Simulation summary

Formula & Space group & Functional & Result \\
\hline
Ga4 Ni3 Rh1 & R3, rhombohedral & DFT (r2SCAN) & unscreened Drude plasma energy 4.07 eV; lowest principal unscreened plasma frequency 3.93 eV; lowest plasmon energy ħω_pl 17.83 eV; solar absorptance αs (opaque) 46 %; daylight transmittance of a 10 nm film 24 %; energy width ΔE of the hyperbolic window 0.00 eV \\
Nb3 Pd2 Ru3 & Pmmm, orthorhombic & DFT (r2SCAN) & unscreened Drude plasma energy 5.17 eV; lowest principal unscreened plasma frequency 4.52 eV; lowest plasmon energy ħω_pl 9.73 eV; localized surface plasmon resonance quality factor −ε1/ε2 at 633 nm 0.01; solar absorptance αs (opaque) 34 %; daylight transmittance of a 10 nm film 12 % \\
Cu1 Pt2 Rh1 & Cmmm, orthorhombic & DFT (r2SCAN) & unscreened Drude plasma energy 7.44 eV; lowest principal unscreened plasma frequency 6.92 eV; localized surface plasmon resonance quality factor −ε1/ε2 at 633 nm 1.0; solar absorptance αs (opaque) 21 %; daylight transmittance of a 10 nm film 19 %; energy width ΔE of the hyperbolic window 0.00 eV \\
Y6CO2N3 & C2/m & DFT (r2SCAN) & unscreened Drude plasma energy 3.73 eV; lowest principal unscreened plasma frequency 3.60 eV; lowest plasmon energy ħω_pl 1.40 eV; transparency window width above the plasmon energy 0.20 eV; solar absorptance αs (opaque) 64 %; daylight transmittance of a 10 nm film 69 % \\